Computed values

* Tl2GeS3 [P-1]: hybrid DFT (HSE06) net moment 0.00 μB per atom
* Li24RuNb7O28 [P1]: HSEsol (remark: the magnetic order is undecided) net moment 0.02 μB per atom
* Mg2CuAl [Cmcm]: DFT (r2SCAN) net moment 0.00 μB per atom
* Ni2HfSi [P63/mmc]: DFT (r2SCAN) (remark: the magnetic order is undecided) net moment 0.04 μB per atom